Simulation summary

[DFT (LDA)] monoclinic Au₂SO₃ [P2₁/c] (remark: doubtful: it includes the strain energy of another functional's geometry): ΔE_f = -0.7 eV/atom
[MACE-MPA-0 (machine-learned potential)] W5TiN6 [P3m1]: ΔE_f = -0.4 eV/atom